Calculations on Ga at the Si site near the Si$_{3}$N$_{4}$-on-GaN polar-face interfaces (0.8 Å into the amorphous Si3N4 from interface 2, the N face, (000-1), of GaN against Si3N4, at a site bonded to 4 N) with HSE06 (remark: one site in one model; this method missed its lab check) yield an isotropic N-14 hyperfine coupling constant of the atom with the largest spin density, charge state 0 of 35.7 MHz.